Formula, System, Method, Remark, Result
"an SnS-type monolayer of SnGeSeTe (Ge and Te above, Sn and Se below)", relaxed from a polar start, DFT (LDA), not checked against measurements, valence band maximum with respect to the top-surface vacuum level -4.449 eV; energy of the conduction band bottom with the top-side vacuum level set to zero -3.958 eV
"bilayer GaSe-structure In2SSe in AbbA CbbC stacking with S faces meeting at the interface (Se-In-In-S below, S-In-In-Se above)", "stacking sequence read from the bottom up, capital letters denote anions", DFT (LDA), not checked against measurements, valence band maximum with respect to the top-surface vacuum level -5.891 eV; energy of the conduction band bottom with the top-side vacuum level set to zero -4.694 eV
"AbC AcB-stacked ZrSSe on SnS2, with ZrSSe ordered Se-Zr-S from the bottom", "bottom-up stacking notation, uppercase anions, strained into a commensurate 1×1 cell", rev-vdW-DF2 with spin-orbit coupling, not checked against measurements, "valence band maximum at the Γ point with respect to the top-surface vacuum level -5.829 eV; layer-resolved VBM weight (layer 1, numbered bottom to top) 0.00 %; layer-resolved VBM weight (layer 2, numbered bottom to top) 100 %; conduction band edge at M with respect to the vacuum level above the slab -5.455 eV; fraction of the CBM probability density in layer 1 from the bottom 38 %; fraction of the CBM probability density in layer 2 from the bottom 62 %"
bilayer of ZrSSe (S-Zr-Se from the bottom) on ZrSSe (Se-Zr-S from the bottom) in AcB AcB stacking, "stacking sequence read from the bottom up, capital letters denote anions", rev-vdW-DF2, not checked against measurements, valence band maximum with respect to the top-surface vacuum level -5.991 eV; energy of the conduction band bottom with the top-side vacuum level set to zero -5.434 eV
an antiparallel bilayer of CdCl2 on HfSe2 in AbC AcB stacking, "sites lettered from the bottom, anions in capitals, strained to a common lattice", rev-vdW-DF2 with spin-orbit coupling, not checked against measurements, "valence band maximum at the Γ point with respect to the top-surface vacuum level -5.503 eV; layer-resolved VBM weight (layer 1, numbered bottom to top) 100 %; layer-resolved VBM weight (layer 2, numbered bottom to top) 0.00 %; conduction band edge at M with respect to the vacuum level above the slab -5.086 eV; fraction of the CBM probability density in layer 1 from the bottom 100 %; fraction of the CBM probability density in layer 2 from the bottom 0.00 %"
a bilayer of PtSSe (Se-Pt-S from the bottom) on PtSe2 in AbC BaC stacking, "sites lettered from the bottom, anions in capitals, strained to a common lattice", rev-vdW-DF2, not checked against measurements, valence band maximum with respect to the top-surface vacuum level -6.103 eV; energy of the conduction band bottom with the top-side vacuum level set to zero -5.409 eV
monolayer ZrSe2 on a polar monolayer of CuBiP2Se6, "√3×√3 on 1×1 cells, rotated by 30°, the polar layer strained to fit, the polar layer's dipole towards ZrSe2, which lies on its side with the Cu", HSE06 on r²SCAN+rVV10 geometries, not checked against measurements, "valence band maximum relative to the vacuum above (at 0.50 of the way from Γ to M in the supercell's folded zone) -6.100 eV; layer-resolved VBM weight (layer 1, numbered bottom to top) 97 %; layer-resolved VBM weight (layer 2, numbered bottom to top) 3 %; CBM vs. the upper vacuum level, at the folded-zone M point of the supercell -5.010 eV; fraction of the CBM probability density in layer 1 from the bottom 1 %; fraction of the CBM probability density in layer 2 from the bottom 99 %"
single ZrSe2 sheet on a polar monolayer Al2Se3 substrate of the α-In2Se3 structure type, "1×1 ZrSe2 on the octahedral side of a 1×1 polar layer, the latter strained to match with its dipole pointing away from the interface", rev-vdW-DF2 with spin-orbit coupling, not checked against measurements, "valence band maximum at the Γ point with respect to the top-surface vacuum level -5.609 eV; layer-resolved VBM weight (layer 1, numbered bottom to top) 0.00 %; layer-resolved VBM weight (layer 2, numbered bottom to top) 100 %; conduction band edge at M with respect to the vacuum level above the slab -5.373 eV; fraction of the CBM probability density in layer 1 from the bottom 4 %; fraction of the CBM probability density in layer 2 from the bottom 96 %"
polar α-In2Se3-type monolayer Ga2Se3 carrying a GaSe-type InTe monolayer on top, "√3×√3 on 2×2 cells, rotated by 30°, the polar layer strained to fit, the polar layer's dipole away from GaSe-type InTe, which lies on its sixfold side", r²SCAN+rVV10, not checked against measurements, "valence band maximum relative to the vacuum above (at 0.38 of the way from Γ to M in the supercell's folded zone) -5.640 eV; layer-resolved VBM weight (layer 1, numbered bottom to top) 8 %; layer-resolved VBM weight (layer 2, numbered bottom to top) 92 %; conduction-band minimum (CBM) at Γ in the folded zone, measured from the upper vacuum level -4.806 eV; fraction of the CBM probability density in layer 1 from the bottom 99 %; fraction of the CBM probability density in layer 2 from the bottom 1 %"
bilayer of MoSiGeN4 (N-Si-N-Mo-N-Ge-N from the bottom) on WSi2N4 in AbBcBbA BcCaCcB stacking, "bottom-up stacking notation, uppercase anions, strained into a commensurate 1×1 cell", r²SCAN+rVV10, not checked against measurements, "valence band maximum at the Γ point with respect to the top-surface vacuum level -5.564 eV; layer-resolved VBM weight (layer 1, numbered bottom to top) 98 %; layer-resolved VBM weight (layer 2, numbered bottom to top) 2 %; CBM at K vs. vacuum (top surface) -4.267 eV; fraction of the CBM probability density in layer 1 from the bottom 0.00 %; fraction of the CBM probability density in layer 2 from the bottom 100 %"
6-layer WS2 in AbA BcB AbA CaC AbA BcB stacking, "stacking sequence read from the bottom up, capital letters denote anions", optB86b-vdW, not checked against measurements, valence band maximum with respect to the top-surface vacuum level -5.366 eV; energy of the conduction band bottom with the top-side vacuum level set to zero -4.290 eV
6-layer stack of BN in Ab Ca Ab Bc Ab Bc stacking, "stacking sequence read from the bottom up, capital letters denote anions", HSE06 on r²SCAN+rVV10 geometries, not checked against measurements, "VB maximum position w.r.t. the vacuum above the slab (at 0.95 of the Γ→K segment) -6.437 eV; layer-resolved VBM weight (layer 1, numbered bottom to top) 16 %; layer-resolved VBM weight (layer 2, numbered bottom to top) 76 %; layer-resolved VBM weight (layer 3, numbered bottom to top) 8 %; layer-resolved VBM weight (layer 4, numbered bottom to top) 0.00 %; layer-resolved VBM weight (layer 5, numbered bottom to top) 0.00 %"
bilayer of GaSe-type Ga2SSe (Se-Ga-Ga-S from the bottom) on GaSe in AbbA BaaB stacking, "bottom-up stacking notation, uppercase anions, strained into a commensurate 1×1 cell", r²SCAN+rVV10, not checked against measurements, "VB maximum position w.r.t. the vacuum above the slab (at 0.17 of the Γ→K segment) -6.027 eV; layer-resolved VBM weight (layer 1, numbered bottom to top) 48 %; layer-resolved VBM weight (layer 2, numbered bottom to top) 52 %; E_CBM at Γ w.r.t. the vacuum above the top surface -3.885 eV; fraction of the CBM probability density in layer 1 from the bottom 21 %; fraction of the CBM probability density in layer 2 from the bottom 79 %"